## a-InGaZnO$_{4}$ model prepared by cooling at 270 K/ps, Zn atom (neighbours O at 1.91 and 1.94 Å; H at 1.55 Å; nearest metal Zn at 2.95 Å; 1.55 Å from the defect) at an O vacancy with one H 2.1 Å away (charge -1; as H on metal; the missing O was bonded to 1 Ga and 3 Zn; the metals nearest to the vacant site are Ga at 1.7 Å, Zn at 1.8 Å, Zn at 2.0 Å, Zn at 2.6 Å and Zn at 2.7 Å)
r2SCAN ΔSCF results
remark: not checked against measurements; a learned potential made the glass; it may ionize in a larger cell; metals trap two of the electrons, and in HSE06 such forms are almost never as stable as charge +1; includes a lasting rearrangement of the glass; without the cell's charged background, about 0.2 eV higher per unit of positive charge
Zn 2p binding energy relative to the average for zinc in the defect-free film: 0.15 eV

## amorphous indium zinc oxide with an atomic In:Zn ratio of 2:1, Zn atom (with a share of the trapped electrons; neighbours O at 1.90, 2.07 and 2.13 Å; nearest metal In at 2.56 Å; 3.78 Å from the defect) at interstitial H (charge -1; as a hydroxyl; nearest metals Zn at 2.5 Å, Zn at 2.7 Å, In at 2.7 Å, In at 3.0 Å and In at 3.0 Å)
LAK ΔSCF on r2SCAN geometries results
remark: not checked against measurements; a learned potential made the glass; the structure isn't a minimum in HSE06; it may ionize in a larger cell; metals trap two of the electrons, and in HSE06 such forms are almost never as stable as charge +1; includes a lasting rearrangement of the glass; without the cell's charged background, about 0.2 eV higher per unit of positive charge
Zn 2p binding energy relative to the average for zinc in the defect-free film: -0.12 eV

## amorphous gallium zinc oxide with an atomic Ga:Zn ratio of 1:2, Zn atom (neighbours O at 1.88, 1.95, 2.01 and 2.01 Å; nearest metal Zn at 2.89 Å; 2.44 Å from the defect) at interstitial H (charge +1; as a hydroxyl; nearest metals Zn at 2.4 Å, Zn at 2.4 Å, Zn at 2.4 Å, Ga at 2.6 Å and Zn at 2.8 Å)
HSE06 ΔSCF on r2SCAN geometries results
remark: not checked against measurements; a learned potential made the glass; includes a lasting rearrangement of the glass; without the cell's charged background, about 0.2 eV higher per unit of positive charge
Zn 2p binding energy relative to the average for zinc in the defect-free film: -0.41 eV